Simulation summary

| Crystal | Space group | System | Functional | Remark | Result |
|---|---|---|---|---|---|
| wurtzite InN | P63mc | Cr substituting for In, 1 in 24 | HSE06+SOC | - | largest single-site spin moment (m_max) 2.070 μB; maximum absolute local orbital moment 0.041 μB |
| K2Cu3Ge5O14 | P-1, no. 2 | - | TM | - | largest single-site spin moment (m_max) 0.644 μB |
| USn3 | Pm-3m, no. 221 | - | r2SCAN+SOC | not the ground state; doubtful | largest single-site spin moment (m_max) 2.004 μB |
| BaCoP2O7 | P-1, no. 2 | - | GGA-PBEsol | - | largest single-site spin moment (m_max) 2.508 μB |
| SrMn2Sb2 | P-3m1, no. 164 | - | r²SCAN | - | largest single-site spin moment (m_max) 4.381 μB |
| CdSnP2 chalcopyrite | - | substitutional tantalum impurity at the tin site, sublattice concentration 1/8 | GGA-PBEsol | - | largest single-site spin moment (m_max) 0.400 μB |
| zircon-type EuCrO4 (100) surface | - | 10.9-Å-thick slab | HSE | - | largest single-site spin moment (m_max) 6.054 μB |
| Fe5Co3Pd2 | P4/mmm | (101) surface, 5.4 Å film | GGA-PBEsol | doubtful: the result may have an error that comes from the set-up or the analysis | largest single-site spin moment (m_max) 3.009 μB |
| W3VSe8 | P-6m2, no. 187 | - | HSE06+D3(BJ) | - | largest single-site spin moment (m_max) 1.259 μB |
| Cs2ReFBr5 | I4mm | (100) surface, 7.5 Å film | GGA-PBEsol | not the ground state | largest single-site spin moment (m_max) 1.515 μB |
| K2CuO2 (110) surface | I4/mmm, no. 139 | 10.9-Å-thick slab | r²SCAN | - | largest single-site spin moment (m_max) 0.437 μB |
| CrRu2Sn | R-3m, no. 166 | - | MGGAC | - | largest single-site spin moment (m_max) 2.725 μB |
| Na2SrCoO4 | I-4, no. 82 | - | r²SCAN | - | largest single-site spin moment (m_max) 2.076 μB |
| V2AgO6 (100) surface | P-1, no. 2 | 6.9-Å-thick slab | HSE | doubtful | largest single-site spin moment (m_max) 0.531 μB |
| MoInO4 | Cmmm, no. 65 | - | rVV10 | - | largest single-site spin moment (m_max) 0.897 μB |
| FeNb2S6 | C2/m, no. 12 | - | HSE | - | largest single-site spin moment (m_max) 2.484 μB |
| Rb2Cu2TiS4 | P4_2/mcm, no. 132 | substitutional indium impurity at the titanium site, sublattice concentration 1/4 | DFT-LDA | - | largest single-site spin moment (m_max) 0.089 μB |
| NaLaC2O6 | Pmc2_1, no. 26 | substitutional boron impurity at the carbon site (site 1 of 2), sublattice concentration 1/8 | DD-r2SCANH | - | largest single-site spin moment (m_max) 0.084 μB |
| Cr2InCl6 | P-31m | (11-20) surface, 6.2 Å film | GGA-PBEsol | - | largest single-site spin moment (m_max) 3.039 μB |
| V3CoGaSe8 | R3m, no. 160 | - | r²SCAN | - | largest single-site spin moment (m_max) 1.385 μB |
| BaReF6 (11-20) surface | R-3m, no. 166 | 3.7-Å-thick slab | PBEsol+SOC | - | largest single-site spin moment (m_max) 2.341 μB; maximum absolute local orbital moment 0.163 μB |
| orthorhombic CuGeO3 | - | atomically thin sheet, 1-layer | DFT-LDA | not the ground state | largest single-site spin moment (m_max) 0.000 μB |
| FeIrPt6 | I4/mmm | (100) surface, 3.9 Å film | HSE | doubtful: the result may have an error that comes from the set-up or the analysis | largest single-site spin moment (m_max) 3.728 μB |
| BaCrS3 (10-10) surface | P6_3/mmc, no. 194 | 5.7-Å-thick slab | HSE | - | largest single-site spin moment (m_max) 2.422 μB |
| Cs2RuCl2Br4 | I4/mmm, no. 139 | - | DFT-LDA | - | largest single-site spin moment (m_max) 1.401 μB |
| Ca2Al2O5 | Ima2, no. 46 | substitutional niobium impurity at the calcium site, sublattice concentration 1/8 | r²SCAN | doubtful: two programs disagree under PBEsol | largest single-site spin moment (m_max) 1.644 μB |
| RbGeVCl6 (11-20) surface | P312, no. 149 | 9.8-Å-thick slab | HSE | - | largest single-site spin moment (m_max) 1.826 μB |
| CrCoTe2Br2 | P-1, no. 2 | - | r2SCAN+rVV10 | - | largest single-site spin moment (m_max) 3.284 μB |
| WFePd6 | P4/mmm | - | HSEsol | - | largest single-site spin moment (m_max) 3.740 μB |
| palmierite-type Ba3V2O8 | - | substitutional zirconium impurity at the barium site (6-fold site), dopant: Zr, 8.33% | r²SCAN | doubtful: the cell's symmetry or starting geometry may have kept it from a lower structure | largest single-site spin moment (m_max) 0.223 μB |
| CrBr2 | P42/mnm | (001) surface, 5.6 Å film | r²SCAN | - | largest single-site spin moment (m_max) 4.003 μB |
| Mn2GeO4 | - | film with its surfaces parallel to the (010) planes, ≈14 Å thick, Mn → Zn substitution at the outermost Mn sites | r²SCAN | - | largest single-site spin moment (m_max) 4.305 μB |